Simulation summary

## Sc<sub>2</sub>MgNa<sub>2</sub>Te<sub>5</sub>(0001) surface (P3m1)
r2SCAN+rVV10 results
surface energy: 0.5 J/m2

## Ga<sub>7</sub>C (P-1)
DFT (r2SCAN) results
theoretical band gap: 0.0 eV